DFT results

We ran SCAN on Ir6RuV in P4/mmm and found that its N(E) within ~0.2 eV of E_F is 0.746 states/eV per atom.
We ran HSE06 on CaLaPdZn in Amm2 and found that its N(E) within ~0.2 eV of E_F is 0.626 states/eV per atom and its ⟨v_F⟩ is 3.807 10⁵ m/s.
We ran HSE06 on MoVW2 in Fm-3m and found that its N(E) within ~0.2 eV of E_F is 0.338 states/eV per atom and its ⟨v_F⟩ is 8.210 10⁵ m/s.
We ran MS-PBEl on AlPt5Si in P4/mmm and found that its N(E) within ~0.2 eV of E_F is 0.438 states/eV per atom.
When CuInLa2Si2 in P-6m2 is calculated with r2SCAN, the N(E) within ~0.2 eV of E_F is 0.555 states/eV per atom, the direction-averaged Drude plasma frequency is 3.166 eV, the intraband plasma frequency ω_p (E ∥ ab) is 3.805 eV, the ρ × λ (directional average) is 21.50 10⁻¹⁶ Ω m² and the ρλ perpendicular to the c-axis is 15.31 10⁻¹⁶ Ω m².
We ran r2SCAN+SOC on IrNiW2 in Pmm2 ([100] axis strained uniaxially by -1.5%) and found that its N(E) within ~0.2 eV of E_F is 0.624 states/eV per atom, its ⟨v_F⟩ is 4.216 10⁵ m/s, its elastic strain energy is 5.047 meV per atom and its uniaxial stress (+ tensile, − compressive) is -7.755 GPa.
We ran rMS-RPBEl on Ag2InZr in F-43m and found that its N(E) within ~0.2 eV of E_F is 0.474 states/eV per atom and its ⟨v_F⟩ is 4.781 10⁵ m/s.
We ran PBEsol on LaN2Ti in P4/mmm and found that its N(E) within ~0.2 eV of E_F is 0.504 states/eV per atom, its ⟨v_F⟩ is 2.715 10⁵ m/s, its direction-averaged Drude plasma frequency is 3.012 eV, its intraband plasma frequency ω_p (E ∥ ab) is 2.197 eV, its ħω_p,c is 4.190 eV and its ρ × λ (directional average) is 19.43 10⁻¹⁶ Ω m².